We ran r2SCAN on Ga on B's site in cubic BAs in F-43m and found that its nearest-neighbour Ga–As distance, charge state 0 is 2.27 Å and its displacement of Ga from the lattice site in charge state 0 is 0.02 Å.